Calculated properties

We ran rev-vdW-DF2 on r2SCAN+rVV10 geometries on one N2 molecule in a-SiCN:H with 21 at.% H (modeled as Si$_{46}$N$_{32}$C$_{26}$H$_{28}$) (at one cell's bottleneck, in a ring of 11 Si, 5 C and 6 N atoms, centred 1.77 Å from the nearest atom of the undisturbed glass, closest contact N to H 2.08 Å) (remark: not checked against measurements; the glass is a bond-switching model; for the intact gas, which may also react with the glass; the top is approximate, as no saddle converged) and found that its overall permeation barrier along the optimal minimum-energy path (MEP) through the glass, referenced to the isolated gas species is 0.73 eV.
We ran r2SCAN+rVV10 on polar orthorhombic (Pca21) ZrO$_2$ with Al on 6.25% of the cation sites and compensating vacancies on 1.56% of the O sites ((111) film at 0% biaxial strain, one quasi-random Zr30Al2O63 cell, single domain, axis 1 the long one and 3 along the polarization as counted from fluorite) (remark: not checked against measurements) and found that its piezoelectric coefficient e$_{31}$ is -1.24 C/m2, its piezoelectric coefficient e$_{32}$ is -2.08 C/m2, its piezoelectric coefficient e$_{15}$ is -0.15 C/m2 and its piezoelectric coefficient e$_{24}$ is 1.03 C/m2.
When a free-standing (001) film of 4 cation layers cut from tetragonal (P42/nmc) ZrO2 (indexed on a 3.6 × 3.6 × 5.2 Å cell, with 2 × (O replaced by 2 F) on each face per 26 Å² cell) is calculated with one-shot HSE06 on r2SCAN+rVV10 orbitals and geometries (remark: not checked against measurements), the E(parent bulk) − E(monoclinic P21/c bulk) is 96.6 meV per cation.
We ran RPBE on rev-vdW-DF2 geometries on one Hf atom on free-standing monolayer 1H-TaS2 with one S vacancy in the upper face (remark: the same calculation in r2SCAN+rVV10 missed its lab check) and found that its binding energy at the global-minimum site with respect to the free atom, positive if bound is 5.87 eV, its transition-state energy for penetration relative to the free atom is -3.74 eV, its most favourable site energy, adatom on the perfect sheet taken as zero is 0.42 eV and its energy relative to an adatom on the pristine sheet at the transition state for passing through is 2.55 eV.
We ran r2SCAN+rVV10 on a C atom (bonded to H and 2 C, and to Mo of the surface; C-C 1.43 to 1.45 Å, C-surface Mo 2.55 Å; one of 3 alike) of intact adsorbed benzene on clean Mo(110) surface (coverage 0.89 per nm²) and found that its length of the C–H bond is 1.09 Å and its height above the topmost non-hydrogen atom of the adsorbate-free surface is 2.3 Å.
We ran scalar-relativistic Hartree-Fock on an isolated neutral I–Pt atom pair (lowest electronic state found, relative to the separate atoms) (remark: not checked against measurements) and found that its interaction potential at an internuclear distance of 0.4 Å is 8813.3 eV, its interaction potential at an internuclear distance of 0.45 Å is 6147.0 eV, its interaction potential at an internuclear distance of 0.5 Å is 4444.9 eV, its interaction potential at an internuclear distance of 0.6 Å is 2493.2 eV, its interaction potential at an internuclear distance of 0.7 Å is 1447.0 eV and its interaction potential at an internuclear distance of 0.8 Å is 865.0 eV.
When cubic Pd$_3$In (Pm$\bar{3}$m) is calculated with HSE (remark: not checked against measurements), the G/A (ballistic) across (001) is 0.664 ×10¹⁵ S/m², the G/A (ballistic) across (110) is 0.673 ×10¹⁵ S/m², the G/A (ballistic) across (111) is 0.667 ×10¹⁵ S/m² and the orientation-averaged ballistic conductance per unit area is 0.664 ×10¹⁵ S/m².
We ran transition-state theory on optB88-vdW//r2SCAN+rVV10 (no better than guessing on published processes) on the initial uptake of SnCl4 with no inhibitor on Cl-terminated Si(100)-(2×1) (one Cl per dimer atom) vs. a-SiO$_2$ (4.1 OH/nm²) (precursor at 10 Pa) (remark: r2SCAN+rVV10 missed its lab check on sticking probabilities; first steps on ideal surfaces, not a film's selectivity; one patch of a glass that a learned potential made; the limits are for a further step that takes 1 s or no time; the slab has a lower form; this approach missed its lab check on selectivity; uptake on Cl-terminated Si may be too low; uptake on SiO2 may be too low) and found that its decadic logarithm of the rate of uptake on Cl-terminated Si normalised to that on SiO$_2$ (lower bound, 250 °C) is -23.1, its decadic logarithm of the rate of uptake on Cl-terminated Si normalised to that on SiO$_2$ (lower bound, 400 °C) is -20.6, its decadic logarithm of the rate of uptake on Cl-terminated Si normalised to that on SiO$_2$ (lower bound, 550 °C) is -19.0, its upper bound on log10 of the ratio of the uptake rate on Cl-terminated Si to that on SiO$_2$ at 250 °C is -15.3, its upper bound on log10 of the ratio of the uptake rate on Cl-terminated Si to that on SiO$_2$ at 400 °C is -11.6 and its upper bound on log10 of the ratio of the uptake rate on Cl-terminated Si to that on SiO$_2$ at 550 °C is -9.3.
When an O atom (in a molecule with no bond to the surface; bonded to H and S; donating an H bond to O) of intact adsorbed MeSO3H on α-cristobalite SiO2(101) with 4.9 single silanols per nm² (coverage 0.61 per nm²) is calculated with r2SCAN ΔSCF on r2SCAN+rVV10 geometries (remark: its lab check passed, but had no case like this), the O 1s core-electron binding energy (CEBE) from the adsorbate-free substrate's vacuum level on a scale anchored to one measured line is 539.18 eV, the ΔE$_B$(O 1s) relative to the substrate line is 1.21 eV, the initial-state contribution to the O 1s core-level shift relative to the substrate peak is 0.91 eV and the final-state contribution to the O 1s core-level shift relative to the substrate peak is 0.30 eV.
We ran r2SCAN-D4//ωB97X-D3(BJ) on the gas-phase ion-pair formation e⁻ + TiCl3(OSiMe3) → TiCl2(OSiMe3)⁺ (rearranged) + Cl⁻ + e⁻ (remark: not checked against measurements) and found that its thermodynamic energy threshold E$_{thr}$ at 0 K is 7.97 eV.
We ran HISS on oxygen vacancy near the interface of (0001)-oriented Al$_{0.25}$Ga$_{0.75}$N with Al$_2$O$_3$ (0.8 Å into the amorphous Al2O3 from interface 1, the Ga face, (0001), of Al0.25Ga0.75N against Al2O3) (remark: one site in one model; a metastable level in HSE06; the same calculation in HSE06 missed its lab check) and found that its thermodynamic charge transition level ε(+1/0) referenced to the Al$_{0.25}$Ga$_{0.75}$N valence band maximum is 2.85 eV.
When SiH$_3$Br* → SiH$_3$* + Br* on Si-terminated C54-TiSi$_2$(111) (17.6 preadsorbed Si/nm²) (1.36 nm² cell) is calculated with harmonic transition-state theory on r2SCAN+rVV10//rev-vdW-DF2 (remark: the same calculation in rev-vdW-DF2 missed its lab check on clean surfaces' barriers; the surface itself rearranges; the layer rearranges into a lower form than its reference; the layer has a lower arrangement that the search missed; counts from the reactant's rearranged layer; the search may have missed a lower arrangement of the layer), the decadic logarithm of the forward rate coefficient in s⁻¹ at 200 °C is 8.7, the decadic logarithm of the forward rate coefficient in s⁻¹ at 300 °C is 9.2, the decadic logarithm of the forward rate coefficient in s⁻¹ at 400 °C is 9.6 and the 300 °C reverse rate constant per site at unit coverages, log10(k/s⁻¹) is -4.7.
We ran rev-vdW-DF2 on Mo(N(CH3)2)2(NH2) adsorbed on Mo/N-terminated β-Mo2N(001) (remark: this method missed its lab check) and found that its formation energy referenced to solid Mo and gas-phase CH$_4$, NH$_3$ and H$_2$ is 1.25 eV.
We ran PBEsol on r2SCAN+rVV10 geometries on a free-standing (101) film of 6 cation layers cut from tetragonal (P42/nmc) ZrO2 (indexed on a 3.6 × 3.6 × 5.2 Å cell, bare, doped with 1 Al for Zr and 1 interstitial H per 45 Å² cell, dopants in the middle layers) (remark: not checked against measurements; the doped film is only metastable) and found that its solution energy (corundum and H$_2$O consumed, monoclinic ZrO$_2$ formed) is 1.200 eV per Al and its doping-induced change in vacuum-level offset (absolute value) is 0.10 eV.
When orthorhombic NiSi (Pmmn) (with the a axis shorter than b) is calculated with GGA-PBEsol (remark: not checked against measurements), the (ħω_p,a)² is 24.6 eV², the bb component of the squared intraband plasma frequency, (ħω_p,bb)² is 23.3 eV² and the squared Drude plasma frequency (ħω_p)² along c is 29.7 eV².
When the reaction 1/2 [RuF5]2(g) + 5/4 SiH4(g) → Ru(s) + 5/4 SiF4(g) + 5/2 H2(g) is calculated with optB88-vdW//rev-vdW-DF2 (remark: this method missed its lab check, putting depositions too far uphill), the ΔE$_{elec}$ of reaction is -9.75 eV, the ΔG$_{rxn}$ (200 °C, each gas at 1 bar) is -10.87 eV, the ΔG$_{rxn}$ (300 °C, each gas at 1 bar) is -11.09 eV and the ΔG$_{rxn}$ (400 °C, each gas at 1 bar) is -11.30 eV.